Computed values

monoclinic O2Zr, gap: HSE06, wavelength: 589, thickness: 500
functional: r2SCAN with independent particles and HSE06's gap, where absorption reaches 1 per μm
remark: by direct transitions alone, 0.06 eV above the indirect gap
absorption onset (α = 1 μm⁻¹): 5.34 eV

AsMn3 (space group Cmcm, orthorhombic)
functional: r²SCAN
ΔE_f: -0.28 eV per atom

In3Sc7 (space group Immm, orthorhombic)
functional: PBEsol
shear modulus G: 38 GPa
Young's modulus E: 96 GPa

HgLi2Tl (space group P4/mmm, tetragonal)
functional: r2SCAN+rVV10, from the Fermi surface
average Drude plasma frequency: 8.30 eV